Calculated properties

cubic Ir (Fm-3m, #225), stretched along [111], otherwise unconstrained
functional: r²SCAN
remark: past the first instability in r2SCAN
dilatation at 10% applied strain in tension: 6.7 %
dilatation at 12.5% applied strain in tension: 8.4 %
dilatation at 15% applied strain in tension: 10.0 %
dilatation at 17.5% applied strain in tension: 11.7 %
dilatation at 20% applied strain in tension: 13.4 %
dilatation at 22.5% applied strain in tension: 15.0 %

Si3Ge (P-4m2) with Al on 1.04% of the Si sites (3.8×10²⁰ cm⁻³), ordered alloy, periodic array of neutral dopants, site beside 2 Si and 2 Ge, at the undoped r2SCAN lattice, site symmetry mm2, no spin-orbit coupling
functional: TASK on r²SCAN geometries
remark: not checked against measurements; another form is close in energy, and other methods may prefer it
dopant-induced VB edge shift (host-core reference): 0.074 eV
remaining spectral weight at the top of the valence band: 95 %
fraction of the valence band edge state on aluminum: 1.6 %
shift of the conduction band minimum on doping, referenced to the host atomic cores: 0.027 eV
spectral weight retained by the conduction band edge: 99 %
Al character of the CBM: 0.4 %

cubic Ta (Im-3m, #229), suspended (100)-oriented film, 0.5 nm in thickness,, 3 monolayers
functional: r²SCAN
density of states at the Fermi level: 0.785 states/(eV atom)

an isolated pair of neutral Br and Tc atoms, lowest electronic state found, head-on collision, by centre-of-mass energy
functional: scalar-relativistic ωB97M-V
remark: not checked against measurements
distance of closest approach at 1000 eV: 0.636 Å
distance of closest approach at 3000 eV: 0.4587 Å